DFT results

Compound  Space group  Case  Functional  Remark  Result
tetragonal MgLa₂Al₇  P4̄m2  Cd incorporated on the Al sublattice (Cd_Al) (site 1 of 5), 1/28 substitution  SOGGA  -  ΔE_sub -0.13 eV
tetragonal LaAg₂Al₂  P4/nmm  neutral missing Ag atom (v_Ag) (5-fold site), 40 atoms per supercell  r²SCAN-L  -  density of states N(E) averaged over approximately EF ± 0.4 eV 0.590 states/eV per atom
cubic Cr₁₂Sn₃Si  Fm3̄  -  HSE06  -  density of states N(E) averaged over approximately EF ± 0.4 eV 0.610 states/eV per atom; ΔE_mix vs. Pm3̄n Cr₃Si and Pm3̄n Cr₃Sn 4.947 meV atom⁻¹
triclinic Sn₆Ge₁₂Si₂₉P  P1  -  vdW-DF2  -  calculated width of the largest electronic gap close to EF 0.299 eV; calculated highest occupied to lowest unoccupied eigenvalue gap 0.000 eV
cubic Mn₃Co  Fm3̄m  (110) surface plane, 4.0 Å slab  MEAM (force field)  -  surface energy γ 1.49 J/m²
MgWRh2  P4/mmm  (110) surface, 10.1 Å film  r2SCAN  -  average nearest-neighbour interatomic distance 2.619 Å; distance between the top and bottom atomic planes of the slab 8.756 Å; smallest interatomic separation 2.493 Å
rhombohedral VHf₂TaC₄  R3̄m  neutral missing vanadium atom (Va_V), vs. pure elements, 32 atoms/cell  r²SCAN+SOC  doubtful: it includes the strain energy of another functional's geometry  defect formation energy 6.55 eV
CoOsF6  R-3  (11-20) surface, 13.0 Å film  r²SCAN+rVV10  -  maximum spin magnetic moment on a single atom 2.699 Bohr magnetons
monoclinic Ti₃InN  C2/m  (100) surface plane, 4.4 Å slab  HSE06  doubtful: it includes the strain energy of another functional's geometry  surface energy γ 1.65 J/m²
SrMgAu2Ge2  C2/m  Cu substituting for Au, 1 in 8  r2SCAN  -  lattice constant a 7.620 Å; lattice parameter b 4.395 Å; c-axis lattice parameter 7.529 Å; doped-site bond distance d_avg, averaged over the 7 nearest neighbours 2.679 Å; relative change in volume per atom -0.814 %
cubic BaZrO₃  Pm3̄m  P incorporated on the O sublattice (P_O), doped with 4.17% phosphorus  PBEsol  -  lattice constant a 4.218 Å; doped-site bond distance d_avg, averaged over the 2 nearest neighbours 2.429 Å; relative change in volume per atom 2.661 %
AgAlO2  P63/mmc  S substituting for O, 1 in 16  PBEsol  -  ΔE_sub 3.88 eV
tetragonal MgZnCdHgTe₄  I4̄  -  r2SCAN  -  compression modulus 42 GPa
tetragonal Fe₂CuAl₃  P4/mmm  -  MACE-MPA-0 (machine-learned potential)  without LO-TO splitting  ω_max(Γ) 301 cm-1
tetragonal GaAl₂AsSb₂  I4̄m2  Sn incorporated on the Ga sublattice (Sn_Ga), 1/5 substitution  r2SCAN  -  lattice constant a 4.274 Å; c-axis lattice parameter 18.05 Å; doped-site bond distance d_avg, averaged over the 4 nearest neighbours 2.827 Å; relative change in volume per atom 1.978 %
RhBr₃  -  Te incorporated on the Br sublattice (Te_Br) in a sheet, 1/24 substitution  PBEsol  -  calculated highest occupied to lowest unoccupied eigenvalue gap 0.546 eV